Computed values

rhombohedral scandium iron tin oxide (ScFe2SnO6) in R3, rhombohedral | DFT-PBEsol | electronic DOS in a window of about ±0.4 eV centered on the Fermi energy 0.676 states/eV per atom | spin polarisation in the vicinity of the Fermi level 1.70 % | largest on-site spin moment 3.460 Bohr magnetons
CrWCN in P3m1, (11-20) surface, 8.4 Å film | DFT-HSE06 | theoretical band gap Eg 0.00 eV
tetragonal strontium indium aluminum telluride (SrInAlTe4) in P4/nbm, tetragonal, (100) facet, slab thickness = 12.4 Å | DFT-HSE06 | ionisation energy 6.03 eV
trigonal intermetallic WMoRu6 in P-3m1, trigonal | DFT-r2SCAN | a 5.464 angstrom | cell parameter along the c axis 8.667 angstrom
tetragonal intermetallic Ti3Ta2Ru4Co(110) in P4mm, tetragonal, slab thickness = 8.6 Å | HISS | electronic DOS in a window of about ±0.2 eV centered on the Fermi energy 0.393 states/eV per atom
LaSeO3F in P21/m, (001) surface, 13.4 Å film | DFT-r2SCAN | theoretical band gap Eg 4.35 eV
hexagonal Sc2SeS(11-20) in P63/mmc, hexagonal, slab thickness = 3.7 Å | DFT-r2SCAN | mean nearest-neighbour distance 2.523 angstrom | z_max − z_min of the slab's atomic positions 2.705 angstrom | min. internuclear distance 2.486 angstrom
monoclinic magnesium manganese oxide (Mg2MnO3) in C2/m, monoclinic, lithium on the magnesium site (Li_Mg), site fraction 1/8 | AM05 | theoretical HOMO-LUMO energy gap ΔEHL 0.046 eV
MgBe2Se3 in Cc, (010) surface, 11.5 Å film | DFT-HSE06 | E_surf 0.48 J/m²
Pt, (10-10) film, about 10 Å thick | mBEEF | electronic DOS in a window of about ±0.2 eV centered on the Fermi energy 1.266 states/eV per atom
monoclinic NaCdSbS3 in C2/c, monoclinic | DFT-PBEsol | average volume per atom 22.4 Å³/atom
tetragonal intermetallic MgTi2Ga2(101) in P4/mbm, tetragonal, slab thickness = 9.2 Å | DFT-r2SCAN | theoretical band gap Eg 0.00 eV
Mg2LaPd in Cmcm, (001) surface, 12.4 Å film | DFT-HSE06 (remark: doubtful: it includes the strain energy of another functional's geometry) | E_surf 0.92 J/m²
MgYPdAu in F-43m, (110) surface, 7.2 Å film | DFT-PBEsol | vacuum work function 3.52 eV
rhombohedral Y4SeS2(10-11) in R-3m, rhombohedral, slab thickness = 6.6 Å | BEEF-vdW | theoretical band gap Eg 0.00 eV
tetragonal intermetallic ScPt6In in P4/mmm, tetragonal, germanium on the indium site (Ge_In), site fraction 1/4 | DFT-r2SCAN | substitutional energy 0.86 eV